crystal & space group & system & functional & distance from the Ag atom to its nearest neighbour, P (charge -1) [Å] & displacement of the Ag atom from the lattice site (charge -1) [Å] & distance from the Ag atom to its nearest neighbour, P (charge -2) [Å] & displacement of the Ag atom from the lattice site (charge -2) [Å] \\
\hline
ordered In$_{0.5}$Al$_{0.5}$P & P-4m2 & Ag$_{\mathrm{Al}}$ center & r2SCAN & 2.47 & 0.06 & 2.48 & 0.02 \\